## m-hafnia, La atom occupying a Hf lattice site next to a F atom occupying an O lattice site, charge -1, spin 1/2, on the O site with 3 Hf at a mean 2.08 Å, about C1 symmetry, nucleus: Hf with 7 O at 2.04 to 2.25 Å, 5.62 Å from the atom with the most spin
HSE06 results
remark: hardly checked against measurements for such a metal; this charge is never the stable one; the orbital term is left out, and may be large; the isotropic part lacks core polarization
smallest-magnitude principal value of the ¹⁷⁷Hf hyperfine tensor: 16.2 MHz
¹⁷⁷Hf principal hyperfine coupling constant (middle by magnitude): 17.2 MHz
principal component of A(¹⁷⁷Hf) with the largest absolute value: 17.6 MHz